Relaxed structures from a DFT study of interstitial H near the interface of pseudomorphic Al0.5Ga0.5N on GaN(0001)

They can include metastable forms and reference structures, such as a clean host or a free molecule. Learned potentials proposed many of the starting structures, and made any amorphous part.

A periodic cell (Al80Ga240HN320, net moment 1 μB), relaxed in HSE06:
641
Lattice="12.7344 11.0283 0 -12.7344 11.0283 0 0 0 25.6158" pbc="T T T"
N 0.005 1.843 0.724
N -4.774 4.597 0.682
N -1.587 4.599 0.723
N 1.593 4.599 0.675
N 4.781 4.596 0.733
N -6.367 7.354 0.682
N -3.178 7.356 0.724
N 0.003 7.353 0.675
N 3.19 7.357 0.724
N 6.375 7.356 0.695
N -11.138 10.113 0.726
N -7.959 10.111 0.681
N -4.771 10.112 0.725
N -1.591 10.109 0.68
N 1.594 10.114 0.734
N 4.782 10.114 0.695
N 7.967 10.115 0.733
N 11.145 10.111 0.684
N -9.55 12.869 0.68
N -6.362 12.869 0.726
N -3.183 12.866 0.682
N 0.004 12.87 0.727
N 3.184 12.868 0.686
N 6.374 12.872 0.731
N 9.553 12.869 0.683
N -4.774 15.623 0.686
N -1.587 15.626 0.728
N 1.592 15.624 0.683
N 4.78 15.627 0.728
N -3.176 18.384 0.732
N 0.002 18.381 0.684
N 3.188 18.384 0.727
Ga -3.185 3.677 1.334
Ga 0.009 3.683 1.344
Ga 3.179 3.676 1.335
Ga -4.777 6.434 1.333
Ga -1.582 6.439 1.344
Ga 1.592 6.434 1.332
Ga 4.784 6.439 1.348
Ga -9.543 9.196 1.348
Ga -6.37 9.19 1.334
Ga -3.176 9.195 1.346
Ga -0.003 9.188 1.335
Ga 3.192 9.196 1.348
Ga 6.37 9.192 1.344
Ga -7.962 11.947 1.334
Ga -1.594 11.945 1.335
Ga 11.142 11.948 1.335
Ga -11.135 11.953 1.347
Ga -4.768 11.951 1.348
Ga 4.774 11.951 1.341
Ga -3.185 14.702 1.337
Ga 0.007 14.709 1.35
Ga 3.181 14.705 1.337
Ga -4.773 17.459 1.342
Ga 1.59 17.46 1.336
Ga 4.783 17.467 1.349
Ga -0.001 20.218 1.336
Ga 9.561 9.196 1.353
Ga 1.598 11.954 1.352
Ga 7.968 11.955 1.352
Ga -6.358 14.707 1.352
Ga 6.375 14.712 1.35
Ga -1.582 17.465 1.351
N -3.184 3.677 3.295
N 0.004 3.679 3.301
N 3.182 3.677 3.295
N -4.776 6.434 3.294
N -1.588 6.436 3.3
N 1.592 6.434 3.293
N 4.779 6.436 3.305
N -9.548 9.193 3.303
N -6.368 9.191 3.295
N -3.181 9.193 3.302
N -0.001 9.19 3.295
N 3.187 9.193 3.305
N 6.368 9.191 3.303
N 9.555 9.193 3.307
N -11.14 11.95 3.302
N -7.96 11.948 3.295
N -4.773 11.949 3.303
N -1.593 11.947 3.296
N 4.775 11.949 3.301
N 11.142 11.948 3.295
N 1.595 11.95 3.307
N 7.962 11.95 3.307
N -6.364 14.706 3.307
N -3.184 14.704 3.297
N 0.003 14.706 3.305
N 3.183 14.705 3.297
N 6.37 14.708 3.305
N -4.774 17.461 3.301
N -1.588 17.463 3.306
N 1.591 17.461 3.297
N 4.778 17.464 3.304
N 0 20.219 3.296
Ga 0.001 1.84 3.929
Ga -4.773 4.598 3.934
Ga -1.591 4.597 3.929
Ga 1.594 4.598 3.933
Ga 4.775 4.596 3.931
Ga -6.365 7.354 3.933
Ga -3.183 7.353 3.929
Ga 0.002 7.354 3.933
Ga 3.184 7.353 3.931
Ga 6.37 7.353 3.937
Ga -11.142 10.11 3.931
Ga -7.957 10.111 3.934
Ga -4.776 10.11 3.93
Ga -1.59 10.111 3.934
Ga 1.592 10.11 3.931
Ga 4.777 10.112 3.937
Ga 7.96 10.111 3.935
Ga 11.146 10.112 3.935
Ga -9.549 12.868 3.934
Ga -6.367 12.866 3.932
Ga -3.182 12.867 3.935
Ga -0.001 12.867 3.933
Ga 3.185 12.869 3.938
Ga 6.368 12.868 3.934
Ga 9.553 12.869 3.934
Ga -4.773 15.624 3.937
Ga -1.592 15.623 3.933
Ga 1.593 15.625 3.936
Ga 4.775 15.625 3.932
Ga -3.182 18.381 3.935
Ga 0.002 18.382 3.936
Ga 3.183 18.381 3.931
N -0.001 1.838 5.889
N -4.777 4.596 5.891
N -1.593 4.596 5.888
N 1.591 4.596 5.891
N 4.774 4.595 5.891
N -6.368 7.353 5.891
N -3.185 7.352 5.888
N 0 7.353 5.891
N 3.182 7.352 5.891
N 6.367 7.352 5.895
N -11.144 10.109 5.89
N -7.96 10.11 5.891
N -4.777 10.11 5.889
N -1.592 10.11 5.892
N 1.59 10.109 5.891
N 4.775 10.11 5.895
N 7.958 10.109 5.894
N 11.142 10.109 5.893
N -9.551 12.867 5.891
N -6.368 12.866 5.891
N -3.184 12.867 5.893
N -0.002 12.866 5.892
N 3.183 12.867 5.895
N 6.366 12.866 5.893
N 9.55 12.867 5.892
N -4.776 15.623 5.895
N -1.593 15.623 5.892
N 1.591 15.623 5.894
N 4.774 15.623 5.891
N -3.185 18.38 5.893
N -0.001 18.38 5.893
N 3.182 18.38 5.891
Ga -3.185 3.676 6.522
Ga -0.001 3.676 6.522
Ga 3.183 3.677 6.524
Ga -4.777 6.434 6.523
Ga -1.594 6.434 6.522
Ga 1.591 6.434 6.524
Ga 4.774 6.433 6.525
Ga -9.552 9.19 6.524
Ga -6.368 9.191 6.524
Ga -3.186 9.191 6.523
Ga -0.001 9.191 6.524
Ga 3.182 9.19 6.525
Ga 6.366 9.19 6.527
Ga 9.55 9.19 6.526
Ga -11.144 11.947 6.522
Ga -7.96 11.948 6.524
Ga -4.777 11.947 6.525
Ga -1.593 11.948 6.525
Ga 1.59 11.947 6.525
Ga 4.774 11.947 6.527
Ga 7.958 11.947 6.525
Ga 11.142 11.948 6.523
Ga -6.369 14.704 6.525
Ga -3.184 14.704 6.527
Ga -0.002 14.704 6.526
Ga 3.183 14.705 6.526
Ga 6.365 14.705 6.525
Ga -4.776 17.461 6.527
Ga -1.593 17.461 6.526
Ga 1.591 17.461 6.525
Ga 4.774 17.461 6.524
Ga 0 20.219 6.525
N -3.188 3.675 8.479
N -0.003 3.674 8.482
N 3.181 3.675 8.482
N -4.78 6.432 8.479
N -1.596 6.433 8.482
N 1.589 6.432 8.482
N 4.771 6.432 8.485
N -9.554 9.189 8.483
N -6.37 9.19 8.481
N -3.188 9.19 8.482
N -0.003 9.19 8.482
N 3.18 9.188 8.485
N 6.364 9.189 8.484
N 9.547 9.188 8.485
N -11.146 11.945 8.482
N -7.961 11.946 8.481
N -4.779 11.947 8.484
N -1.595 11.947 8.482
N 1.588 11.946 8.485
N 4.772 11.946 8.484
N 7.955 11.946 8.485
N 11.139 11.945 8.48
N -6.371 14.704 8.485
N -3.186 14.704 8.484
N -0.003 14.703 8.486
N 3.18 14.703 8.483
N 6.363 14.703 8.484
N -4.779 17.46 8.484
N -1.595 17.46 8.486
N 1.589 17.46 8.483
N 4.771 17.46 8.484
N -0.003 20.217 8.482
Ga -0.005 1.835 9.113
Ga -4.778 4.595 9.113
Ga -1.598 4.593 9.111
Ga 1.589 4.594 9.113
Ga 4.771 4.594 9.118
Ga -6.37 7.352 9.113
Ga -3.19 7.352 9.113
Ga -0.003 7.352 9.113
Ga 3.179 7.35 9.119
Ga 6.364 7.351 9.117
Ga -11.147 10.107 9.116
Ga -7.961 10.109 9.114
Ga -4.78 10.108 9.117
Ga -1.595 10.11 9.113
Ga 1.588 10.108 9.118
Ga 4.773 10.108 9.117
Ga 7.955 10.107 9.118
Ga 11.14 10.108 9.114
Ga -9.553 12.865 9.112
Ga -6.372 12.865 9.118
Ga -3.186 12.866 9.116
Ga -0.004 12.864 9.119
Ga 3.181 12.865 9.117
Ga 6.362 12.864 9.118
Ga 9.548 12.865 9.113
Ga -4.778 15.623 9.117
Ga -1.596 15.621 9.119
Ga 1.59 15.623 9.116
Ga 4.771 15.622 9.118
Ga -3.188 18.378 9.119
Ga -0.002 18.379 9.115
Ga 3.179 18.379 9.117
N -0.008 1.83 11.072
N -4.78 4.594 11.069
N -1.603 4.59 11.069
N 1.588 4.593 11.071
N 4.769 4.594 11.078
N 3.175 7.348 11.08
N -6.372 7.352 11.07
N -3.195 7.351 11.072
N -0.005 7.352 11.071
N 6.363 7.35 11.075
N -11.15 10.104 11.076
N -7.962 10.109 11.071
N -4.784 10.108 11.076
N -1.596 10.111 11.069
N 1.587 10.106 11.078
N 4.772 10.107 11.075
N 7.952 10.105 11.077
N 11.14 10.106 11.07
N -9.553 12.864 11.068
N -6.375 12.864 11.078
N -3.187 12.866 11.073
N -0.007 12.862 11.079
N 3.181 12.865 11.074
N 6.359 12.862 11.078
N 9.547 12.864 11.069
N -4.778 15.622 11.074
N -1.599 15.619 11.079
N 1.589 15.622 11.073
N 4.767 15.62 11.078
N -3.191 18.376 11.079
N -0.003 18.379 11.072
N 3.176 18.377 11.077
Ga -3.193 3.671 11.711
Ga -0.009 3.671 11.693
Ga 3.179 3.671 11.709
Ga -4.786 6.43 11.711
Ga -1.602 6.43 11.693
Ga 1.583 6.429 11.713
Ga 4.77 6.433 11.709
Ga -9.554 9.189 11.703
Ga -6.375 9.187 11.713
Ga -3.188 9.191 11.701
Ga -0.008 9.191 11.709
Ga 3.18 9.187 11.709
Ga 6.36 9.187 11.716
Ga 9.547 9.188 11.704
Ga -11.145 11.945 11.7
Ga -7.966 11.944 11.714
Ga -4.779 11.948 11.705
Ga -1.599 11.945 11.716
Ga 1.589 11.945 11.707
Ga 4.768 11.943 11.717
Ga 7.955 11.945 11.703
Ga 11.134 11.941 11.711
Ga -6.371 14.705 11.707
Ga -3.191 14.701 11.717
Ga -0.003 14.702 11.706
Ga 3.176 14.7 11.716
Ga 6.363 14.703 11.703
Ga -4.783 17.458 11.717
Ga -1.595 17.46 11.705
Ga 1.585 17.457 11.715
Ga 4.771 17.46 11.703
Ga -0.007 20.214 11.714
N 0.013 3.682 13.643
N -1.581 6.444 13.643
N -3.224 3.654 13.678
N 3.152 3.652 13.673
N -4.818 6.413 13.677
N 1.548 6.409 13.684
N 4.796 6.451 13.666
N -9.525 9.205 13.658
N -6.404 9.171 13.681
N -3.161 9.208 13.655
N -0.038 9.177 13.673
N 3.208 9.201 13.666
N 6.333 9.171 13.682
N 9.576 9.203 13.658
N -7.994 11.927 13.682
N -1.628 11.93 13.683
N 4.74 11.926 13.684
N 11.103 11.922 13.677
N -11.117 11.96 13.654
N -4.751 11.965 13.66
N 1.618 11.96 13.662
N 7.983 11.961 13.658
N -6.344 14.722 13.662
N -3.22 14.686 13.685
N 0.026 14.718 13.661
N 3.147 14.682 13.684
N 6.39 14.719 13.657
N -4.812 17.442 13.684
N 1.556 17.44 13.682
N -1.566 17.475 13.659
N 4.798 17.476 13.657
N -0.035 20.197 13.681
Al 1.578 4.572 14.236
Al -0.028 7.354 14.236
Ga -0.007 1.829 14.269
Al -4.785 4.592 14.26
Ga -1.6 4.592 14.268
Ga 4.769 4.595 14.281
Ga 3.174 7.348 14.29
Al -6.378 7.35 14.261
Ga -3.196 7.353 14.269
Al 6.361 7.351 14.266
Ga -11.145 10.107 14.275
Al -7.966 10.107 14.263
Ga -4.781 10.111 14.276
Al -1.602 10.108 14.262
Ga 1.588 10.105 14.281
Al 4.771 10.105 14.266
Ga 7.957 10.107 14.278
Al 11.136 10.102 14.261
Al -9.558 12.861 14.261
Ga -6.371 12.868 14.279
Al -3.191 12.865 14.265
Ga -0.002 12.864 14.28
Al 3.177 12.861 14.267
Ga 6.365 12.865 14.276
Al 9.543 12.861 14.261
Al -4.783 15.621 14.267
Ga -1.594 15.621 14.279
Al 1.586 15.619 14.265
Ga 4.771 15.622 14.277
Ga -3.185 18.378 14.277
Al -0.006 18.376 14.263
Ga 3.18 18.379 14.276
N 1.538 4.53 16.118
N -0.085 7.341 16.118
N 0.017 1.833 16.224
N -4.817 4.576 16.156
N -1.577 4.606 16.228
N 4.793 4.614 16.243
N -6.414 7.334 16.157
N 6.332 7.337 16.16
N -3.182 7.372 16.224
N -11.118 10.12 16.233
N -7.998 10.09 16.159
N -4.757 10.129 16.234
N -1.634 10.091 16.159
N 1.616 10.116 16.243
N 4.745 10.086 16.16
N 7.988 10.123 16.237
N 11.106 10.08 16.157
N -9.589 12.842 16.158
N -3.221 12.847 16.162
N 3.147 12.842 16.165
N 9.513 12.843 16.157
N -6.346 12.886 16.237
N 0.026 12.878 16.238
N 6.394 12.882 16.234
N -4.814 15.604 16.165
N -1.566 15.636 16.237
N 1.555 15.601 16.161
N 4.797 15.638 16.235
N -3.155 18.392 16.235
N -0.035 18.358 16.159
N 3.205 18.395 16.234
N 3.177 7.349 16.267
Ga 1.506 6.385 16.709
Ga -3.206 3.665 16.801
Al -0.019 3.652 16.789
Ga 3.161 3.668 16.794
Ga -4.803 6.428 16.8
Al -1.624 6.432 16.789
Al 4.78 6.439 16.813
Al -9.55 9.191 16.799
Ga -6.384 9.185 16.803
Al -3.19 9.194 16.796
Ga -0.02 9.177 16.794
Al 3.191 9.192 16.813
Ga 6.36 9.185 16.81
Al 9.555 9.187 16.8
Al -11.145 11.943 16.796
Ga -7.974 11.941 16.803
Ga -1.606 11.94 16.804
Al 1.594 11.943 16.807
Ga 4.766 11.942 16.805
Al 7.961 11.948 16.799
Ga 11.123 11.929 16.8
Al -4.777 11.952 16.8
Al -6.37 14.71 16.806
Ga -3.197 14.698 16.806
Al 0.002 14.703 16.802
Ga 3.169 14.695 16.806
Al 6.366 14.707 16.798
Ga -4.785 17.455 16.805
Al -1.586 17.46 16.799
Ga 1.579 17.453 16.804
Al 4.771 17.463 16.799
Ga -0.012 20.208 16.803
N 1.125 6.165 18.592
N -0.035 3.604 18.684
N -1.674 6.443 18.684
N 4.931 6.462 18.699
N -9.518 9.208 18.694
N -3.162 9.215 18.693
N 9.59 9.201 18.696
N 3.286 9.313 18.699
N -11.112 11.959 18.693
N -4.746 11.971 18.695
N 1.625 11.961 18.702
N 7.992 11.969 18.695
N -6.339 14.728 18.702
N 0.034 14.72 18.696
N 6.396 14.735 18.692
N -1.543 17.475 18.694
N 4.796 17.481 18.694
N -3.239 3.648 18.76
N 3.136 3.664 18.758
N -4.847 6.416 18.759
N -6.406 9.175 18.763
N -0.036 9.157 18.758
N 6.359 9.184 18.775
N -7.994 11.931 18.763
N -1.625 11.927 18.764
N 11.089 11.9 18.76
N 4.765 11.97 18.765
N -3.214 14.682 18.766
N 3.147 14.687 18.765
N -4.761 17.439 18.766
N 1.561 17.44 18.764
N -0.03 20.195 18.764
H 1.986 6.663 18.971
Ga -0.019 1.79 19.337
Al 1.503 4.477 19.319
Al -4.793 4.597 19.331
Ga -1.611 4.587 19.322
Ga 4.777 4.617 19.342
Al -0.148 7.337 19.319
Al -6.395 7.352 19.333
Ga -3.238 7.363 19.336
Al 6.445 7.359 19.347
Ga -11.133 10.108 19.334
Al -7.969 10.109 19.332
Ga -4.776 10.121 19.333
Al -1.603 10.107 19.328
Ga 1.611 10.101 19.342
Ga 7.987 10.122 19.34
Al 11.136 10.091 19.335
Al 4.822 10.172 19.347
Al -9.56 12.861 19.328
Ga -6.363 12.876 19.334
Al -3.19 12.861 19.333
Ga 0.009 12.867 19.334
Al 3.179 12.866 19.335
Ga 6.389 12.893 19.337
Al 9.541 12.858 19.332
Al -4.777 15.618 19.336
Ga -1.582 15.624 19.335
Al 1.584 15.619 19.334
Ga 4.777 15.63 19.334
Ga -3.148 18.381 19.339
Al 0.001 18.373 19.334
Ga 3.186 18.385 19.335
Ga 3.481 7.525 19.45
N -4.81 4.582 21.226
N 1.556 4.579 21.207
N -6.407 7.337 21.227
N -0.033 7.331 21.207
N 6.365 7.341 21.24
N -7.995 10.093 21.226
N -1.623 10.088 21.222
N 4.765 10.113 21.24
N 11.114 10.088 21.229
N -3.216 12.845 21.227
N 3.154 12.849 21.23
N 9.521 12.849 21.227
N -9.586 12.853 21.222
N -4.805 15.605 21.23
N 1.558 15.604 21.228
N -0.028 18.361 21.228
N 0.03 1.851 21.299
N -1.563 4.614 21.287
N 4.811 4.624 21.303
N -3.16 7.374 21.298
N -11.109 10.128 21.296
N -4.746 10.13 21.295
N 1.634 10.126 21.303
N 8.004 10.134 21.302
N -6.336 12.887 21.296
N 0.033 12.883 21.297
N 6.409 12.896 21.3
N -1.558 15.641 21.297
N 4.806 15.644 21.297
N -3.137 18.4 21.301
N 3.214 18.4 21.297
N 3.292 7.415 21.398
Ga 1.61 6.445 21.832
Ga -3.194 3.674 21.862
Al 0.002 3.681 21.862
Ga 3.176 3.679 21.859
Ga -4.79 6.432 21.868
Al -1.589 6.435 21.862
Al 4.828 6.438 21.91
Al -9.544 9.195 21.866
Ga -6.378 9.188 21.864
Al -3.178 9.197 21.865
Ga -0.003 9.184 21.859
Al 3.214 9.234 21.91
Ga 6.374 9.194 21.878
Al 9.566 9.195 21.872
Ga -7.969 11.946 21.863
Ga -1.599 11.941 21.863
Ga 11.133 11.94 21.869
Al -11.135 11.952 21.865
Al -4.769 11.952 21.865
Al 1.6 11.954 21.867
Ga 4.778 11.962 21.876
Al 7.972 11.957 21.871
Al -6.357 14.709 21.867
Ga -3.189 14.697 21.866
Al 0.008 14.707 21.867
Ga 3.175 14.702 21.866
Al 6.376 14.716 21.869
Ga -4.761 17.455 21.876
Al -1.576 17.464 21.87
Ga 1.585 17.456 21.866
Al 4.779 17.467 21.867
Ga -0.005 20.213 21.866
N -3.214 3.661 23.822
N 0.039 3.701 23.756
N 3.154 3.662 23.819
N -4.807 6.418 23.825
N 1.569 6.421 23.802
N -1.552 6.457 23.756
N 4.836 6.451 23.794
N -9.513 9.213 23.761
N -6.399 9.174 23.823
N -3.145 9.214 23.76
N -0.028 9.173 23.819
N 3.229 9.235 23.794
N 6.342 9.176 23.836
N 9.593 9.213 23.767
N -7.991 11.931 23.822
N -1.622 11.929 23.822
N 4.75 11.939 23.832
N 11.112 11.93 23.826
N -11.103 11.971 23.76
N -4.737 11.969 23.761
N 1.631 11.973 23.763
N 7.999 11.973 23.766
N -6.326 14.725 23.763
N -3.212 14.685 23.825
N 0.039 14.727 23.762
N 3.153 14.689 23.825
N 6.406 14.732 23.764
N -4.796 17.443 23.833
N 1.562 17.444 23.825
N -1.549 17.483 23.765
N 4.813 17.485 23.762
N -0.029 20.201 23.825
Ga 0.01 1.845 24.388
Al -4.775 4.598 24.4
Ga -1.583 4.602 24.387
Al 1.594 4.602 24.39
Ga 4.788 4.594 24.4
Al -6.369 7.354 24.399
Ga -3.174 7.359 24.387
Al 0.006 7.352 24.39
Ga 3.201 7.363 24.383
Al 6.381 7.356 24.417
Ga -11.133 10.116 24.39
Al -7.96 10.111 24.398
Ga -4.767 10.115 24.389
Al -1.591 10.108 24.396
Ga 1.597 10.121 24.4
Al 4.785 10.12 24.416
Ga 7.974 10.118 24.397
Al 11.145 10.11 24.402
Al -9.552 12.869 24.396
Ga -6.358 12.87 24.39
Al -3.184 12.865 24.398
Ga 0.008 12.872 24.39
Al 3.183 12.869 24.403
Ga 6.38 12.878 24.396
Al 9.552 12.869 24.401
Al -4.773 15.621 24.403
Ga -1.582 15.627 24.392
Al 1.591 15.624 24.4
Ga 4.783 15.631 24.392
Ga -3.167 18.386 24.397
Al 0.002 18.381 24.401
Ga 3.192 18.387 24.391
